First-principles data

Q: What does optB88-vdW//rev-vdW-DF2 give for the dissociation of adsorbed HCOOH into adsorbed HCOO and H on Ru(0001) (remark: the same calculation in rev-vdW-DF2 missed its lab check)?
A: The activation energy (Ea) relative to the adsorbed reactant state is 0.33 eV and the energy of the activated complex relative to the reactant in the gas phase is -0.54 eV.

Q: What does RPBE//rev-vdW-DF2 give for the reaction MoCp(CO)2(NO)* → MoCp(CO)(NO)* + CO* on Mo(110) precovered with 11.4 H per nm² (1.75 nm² cell) (remark: an adsorbed state may be short-lived; the barrier may be too high, as the path starts above the reactants' lowest state)?
A: The activation energy (Ea) relative to the adsorbed reactant state is 1.24 eV.